Q: What does PBEsol on HSE06 geometries give for a lithium–vacancy defect pair (Li_Zn–v_O) in zincite (zinc monoxide) (Q = 0, S = 1/2, point group ~Cs) (remark: this charge is never the stable one)?
A: The spin population summed over all Li atoms is 0.04 electrons, the spin population summed over all O atoms is 0.41 electrons and the spin population summed over all Zn atoms is 0.55 electrons.